Calculated properties

[r²SCAN+rVV10] C8H16CuF6N4O4 (space group C2/c): enthalpy of formation = -0.7 eV/atom
[r²SCAN+rVV10] PuMgCsTe3 (space group Cmcm): enthalpy of formation = -1.3 eV/atom
[r²SCAN+rVV10] C12H13F3N2O4 (space group P2_1): enthalpy of formation = -0.5 eV/atom
[r2SCAN meta-GGA] Ag2SbTeSe4 (space group C2/c): enthalpy of formation = -0.1 eV/atom
[r2SCAN meta-GGA] ZnNa2SiS4 (space group I-4): enthalpy of formation = -1.1 eV/atom
[r²SCAN+rVV10] IrKRb2Cl6 (space group P-3m1): enthalpy of formation = -1.7 eV/atom
[r2SCAN meta-GGA] MoRhPt6 (space group C2/m): enthalpy of formation = -0.2 eV/atom
[r²SCAN+U] Fe4MgCu3O12 (space group Im-3): enthalpy of formation = -1.3 eV/atom
[r²SCAN+rVV10] Np2MnK3Te6 (space group C2/m): enthalpy of formation = -1.2 eV/atom
[r2SCAN meta-GGA] orthorhombic IrV: enthalpy of formation = -0.6 eV/atom
[r2SCAN meta-GGA] Nb2Ru5GaSi2 (space group P4/mbm): enthalpy of formation = -0.5 eV/atom
[r2SCAN meta-GGA] Ti2Pd2InAl (space group P-6m2): enthalpy of formation = -0.6 eV/atom
[r2SCAN meta-GGA] HfRu2Al10 (space group Cmcm): enthalpy of formation = -0.5 eV/atom
[r2SCAN meta-GGA] AlAgY3 (space group Cmcm): enthalpy of formation = -0.3 eV/atom
[r²SCAN+U] MoFeF5 (space group C2/c): enthalpy of formation = -2.6 eV/atom
[r2SCAN meta-GGA] Sr2La14Cu5Zn3O32 (space group Pm): enthalpy of formation = -2.8 eV/atom